DFT results

crystal & space group & method & atomic volume [Å3/atom] \\
\hline
Ga3AlN3P & No. 8 & DFT-PBEsol & 13.1 \\